* a-HfO₂ slab with 6.7 surface OH per nm², reaction [C2H3O2]* + HfCp(OMe)3 → OMe* + [C2H3O2]Hf(C5H5)(OMe)2* (HfCp(OMe)3 = (cyclopentadienyl)trimethoxohafnium) at a full inhibitor layer of acetic acid (bound by AcOH + OH* → C2H3O2* + H2O; 6.7 per nm²), less one molecule per cell,, 1.19 nm² cell, gas at 10 Pa: transition-state theory on optB88-vdW//r²SCAN+rVV10 (remark: not checked against measurements; a higher saddle may lie on the way; an unconfirmed saddle; one patch of a glass that a learned potential made; with estimated vibrations) log10[k(250 °C)/s⁻¹] for the adsorbed precursor state reacting -4.0